DFT results

We ran HSE06 on a Zn-on-Al substitution complexed with an Al vacancy in AlN (charge 0, spin 1, about Cs symmetry, nucleus: N with 3 Al at 1.89 Å, with the most spin) (remark: the ground state is unsure; may be spin-contaminated) and found that its N$_{p}$↑ − N$_{p}$↓ in the atom's PAW sphere is 0.528 electrons.
We ran HSE06 on an Al-on-Hf substitution complexed with a W-on-Hf substitution in monoclinic HfO$_{2}$ (space group No. 14) (charge -2, spin 3/2, about C1 symmetry, nucleus: O with 3 Hf at 2.14 to 2.27 Å and 1 W at 2.20 Å, 2.2 Å from the atom with the most spin) and found that its N$_{p}$↑ − N$_{p}$↓ in the atom's PAW sphere is 0.020 electrons.
When a Sb-on-Ga substitution in β-Ga$_{2}$O$_{3}$ (space group No. 12) (charge +1, spin 1/2, on the Ga site with 6 O at a mean 2.00 Å, about Cs symmetry, nucleus: O with 2 Ga at 1.86 to 1.99 Å and 1 Sb at 2.05 Å, 2.05 Å from the atom with the most spin, mean of 2 alike) is calculated with HSE06 (remark: this charge is never the stable one), the N$_{p}$↑ − N$_{p}$↓ in the atom's PAW sphere is 0.079 electrons.
We ran HSE06 on Mg on Zr's site next to Ta on Zr's site in monoclinic ZrO2 (space group P21/c) (charge 0, spin 1/2, about C1 symmetry, nucleus: O with 2 Zr at 2.02 Å and 1 Mg at 2.12 Å, 2.73 Å from the atom with the most spin) (remark: this charge is never the stable one) and found that its N$_{p}$↑ − N$_{p}$↓ in the atom's PAW sphere is 0.028 electrons.
We ran HSE06 on interstitial H complexed with interstitial H in α-quartz GeO$_{2}$ (space group No. 152) (charge +1, spin 1/2, about C1 symmetry, nucleus: O with 1 H at 0.98 Å and 2 Ge at 1.85 to 1.99 Å, 1.99 Å from the atom with the most spin) (remark: this charge is never the stable one) and found that its N$_{p}$↑ − N$_{p}$↓ in the atom's PAW sphere is 0.018 electrons.
We ran HSE06 on C on N's site next to a vacancy of B in BN (space group F-43m) (charge -1, spin 1/2, about Cs symmetry, nucleus: N with 3 B at 1.48 to 1.50 Å, 2.76 Å from the atom with the most spin) and found that its N$_{p}$↑ − N$_{p}$↓ in the atom's PAW sphere is -0.034 electrons.
We ran HSE06 on an Os-on-In substitution in cubic In$_{2}$O$_{3}$ (charge +2, spin 3/2, on the In site with 6 O at a mean 2.18 Å, about S6 symmetry, nucleus: O with 4 In at 2.10 to 2.26 Å, 4.05 Å from the atom with the most spin, mean of 6 alike) and found that its N$_{p}$↑ − N$_{p}$↓ in the atom's PAW sphere is 0.015 electrons.
We ran HSE06 on Al on Sn's site next to Ta on Sn's site in rutile SnO2 (space group P42/mnm) (charge +1, spin 1/2, about Cs symmetry, nucleus: O with 1 Al at 1.93 Å and 2 Sn at 2.10 Å, 2.7 Å from the atom with the most spin, mean of 2 alike) and found that its N$_{p}$↑ − N$_{p}$↓ in the atom's PAW sphere is 0.040 electrons.